r2SCAN gives Ti4CN3 in No. 221 (spin-orbit: if heavy) a phonon-limited resistivity at room temperature along the most conductive direction (r2SCAN, with any spin-orbit correction) of 17.27 micro-ohm cm, a ρ_max/ρ_min over directions (r2SCAN, SOC-corrected where applicable) of 1.00, a Ziman resistivity ρe-ph at T = 77 K (r²SCAN plus SOC correction, if any) of 1.17 micro-ohm cm, a (1/ρ)(dρ/dT) of the phonon-limited resistivity at room temperature in r2SCAN with any SOC correction of 0.452 % per K, a Drude momentum relaxation time of electrons at room temperature in r2SCAN, with any spin-orbit coupling correction included of 6.6 fs and a Drude plasma energy at the r2SCAN level, with any correction for the spin-orbit interaction of 6.54 eV.

r2SCAN predicts that Pt2Mo-type MoNi2 in Immm has a rigidity modulus of 103 GPa and an E of 272 GPa.

HSE06 gives Cd4Te3S in Pmm2 a computed lowest direct bandgap of 1.35 eV and a computed Eg^SOC of 1.14 eV.

r2SCAN's bands fitted to HSE06's (with spin-orbit coupling) gives SrNb8O14 in Pbam an E_CBM − E_VBM of the bands used (HSE06+SOC) of 0.92 eV.